{"compound": "cubic zinc(II) sulfide", "system": "Mo at the Zn position", "method": "r²SCAN with HSE06 band edges", "remark": "a further charge may be stable", "highest thermodynamically stable charge state [e]": 2}